Simulation summary

HfSn$_3$Se$_8$ (space group P2/m) was studied in DFT (LDA), where its calculated bandgap equals 0.00 eV.

Within PW91, a sheet of PbHgTe2 (space group R3m) (1 layer) is found to have a calculated bandgap of 0.59 eV.